DFT results

Crystal	Symmetry	Case	Functional	Result
TaSi2CGe2	P3m1, trigonal	biaxial ε_∥ = -4.5%, (0001) plane	PBE	atomic volume 17 A^3/atom
CdAl2SnO6	P-6m2, hexagonal	under 9 GPa pressure	LDA	D(E) averaged from about 0.2 eV below to about 0.2 eV above E_F 0.105 states/eV per atom
Na2HCl	R-3m, rhombohedral	biaxial ε_∥ = -0.5%, (10-10) plane	PBE	energy relative to the unstrained structure 0.163 meV per atom; mean in-plane stress σ_∥ (positive = tensile) -0.205 GPa
RuCo3Si8	R-3m, rhombohedral	under 2.5 GPa pressure	PBE	D(E) averaged from about 0.4 eV below to about 0.4 eV above E_F 0.356 states/eV per atom